crystal & symmetry & system & theory & remark & result & experimental value \\
\hline
4H-SiC & P63mc & +1% uniaxial strain along [0001] & HSE06@PBE & - & calculated electronic band gap 3.1 eV & unstrained SiC (4H, P63mc): band gap 3.2 eV (300 K) \\
GeBiSbSe4 & - & 2D sheet & rev-vdW-DF2 & - & E_vac − E_CBM 5.0 eV & - \\
CuSn5O6 & P4mm & - & rev-vdW-DF2 & - & average DOS within approximately ±0.4 eV of the Fermi level 0.143 states/eV per atom & - \\
Ba2RuMnBi4 & I-4m2 & +1% biaxial strain in the (001) plane & GGA-PBE & doubtful & average DOS within approximately ±0.2 eV of the Fermi level 1.109 states/eV per atom; E(ε) − E(0) 1.034 meV per atom; average of the two in-plane principal stresses (tension taken as positive) 0.601 GPa & - \\